First-principles data

ZrGeTe4 [Cmc21] was studied in r²SCAN+rVV10, where its conduction-band effective mass equals 0.41 mₑ.

Rb2B10O14(OH)4·H2O [P-1] was studied in r²SCAN, where its conduction-band effective mass equals 0.57 mₑ.

Rb3KNp2Se6 [C2/m] was studied in r²SCAN+rVV10, where its conduction-band effective mass equals 19.00 mₑ.

K2CaV2O7 [P-1] was studied in r²SCAN, where its conduction-band effective mass equals 18.00 mₑ.

Within r²SCAN+U, CaTi2O4 [Cmcm] is found to have a conduction-band effective mass of 2.30 mₑ.

Within r²SCAN+rVV10, CePtSb [F-43m] is found to have a conduction-band effective mass of 0.27 mₑ.

Tl2TcBrCl6 [P1] was studied in r²SCAN+rVV10, where its conduction-band effective mass equals 3.50 mₑ.

C11H16N2O3 [P-1] was studied in r²SCAN+rVV10, where its conduction-band effective mass equals 12.00 mₑ.

C8H5Cl2NO [P21/c] was studied in r²SCAN+rVV10, where its conduction-band effective mass equals 1.90 mₑ.

Ca3TaAs3O [Pnma] was studied in r²SCAN, where its conduction-band effective mass equals 0.80 mₑ.

BiAs3S6 [P21/m] was studied in r²SCAN+rVV10, where its conduction-band effective mass equals 0.42 mₑ.

Within r²SCAN+U, monoclinic bismuth manganese trioxide [C2/c] is found to have a conduction-band effective mass of 1.20 mₑ.

Rb3GaF6 [P-1] was studied in r²SCAN, where its conduction-band effective mass equals 0.51 mₑ.

PbNpO2(TeO3)2 [C2/m] was studied in r²SCAN+rVV10, where its conduction-band effective mass equals 4.20 mₑ.

Within r²SCAN, NaLi3TiS4 [P-43m] is found to have a conduction-band effective mass of 2.70 mₑ.

Within r²SCAN+rVV10, C14H15BrClN3O3 [P-1] is found to have a conduction-band effective mass of 3.20 mₑ.